With DFT (r2SCAN), we obtain for near-interface V_Al, Si3N4 on the polar faces of Al0.25Ga0.75N (IF 1, metal-face (0001) Al0.25Ga0.75N against Si3N4, depth 5.8 Å in Al0.25Ga0.75N, NN: 4 N) (remark: one site in one model; one charge is only metastable; a broken-symmetry spin state; the same calculation in HSE06 missed its lab check) an ε(+1/0) − E_VBM, Al0.25Ga0.75N of -0.54 eV.
Calculations on Ga_Si near the SiO2/Al0.25Ga0.75N polar-face interfaces (interface 1, a-SiO2 on the metal face of Al0.25Ga0.75N(0001), 2.3 Å into the SiO2, site coordinated by 4 O) with hybrid DFT (HSE06) (remark: one site in one model; involves a charge at which the stack's own anions bond to each other; not converged with the cell's size; this method missed its lab check) yield an ε(+1/-1) − E_VBM, Al0.25Ga0.75N of 0.45 eV, a conduction band minimum of Al0.25Ga0.75N minus the (+1/-1) charge transition level of 3.27 eV, an ε(+1/-1) − E_VBM, a-SiO2 of 1.45 eV and a thermodynamic transition level (+1/-1), energy below the conduction band minimum of amorphous SiO2 of 6.02 eV.